DFT results

Formula & Symmetry & System & Theory & Remark & Result \\
\hline
chalcopyrite ZnSiSb2 & - & Sb-on-Si antisite & r2SCAN+rVV10 with HSE06 band edges & further charges may be stable & transition level above valence band (+1/0) 0.76 eV; transition level below conduction band (+1/0) 0.42 eV \\
Ca2Bi2O2S3 & C2/m & (001) surface, ending in half a plane of S over Bi & r²SCAN & - & surface energy 0.41 J/m2 \\
molysite (ferric chloride) & - & (10-17) facet, terminated by Cl over Fe, from the bulk band edges & HSE06 & - & electron affinity 5.96 eV \\
corundum aluminum oxide & - & interstitial F (F(i)) diffusion, singly positive & CCSD(T) embedded in RPA+ & At the highest saddle the closed shell isn't the lowest electronic state; The program warned of gap_may_close; A doubles amplitude reaches 0.22, so one determinant may be a poor start; this method missed its lab check & migration barrier (within the (0 0 1) plane) 2.37 eV \\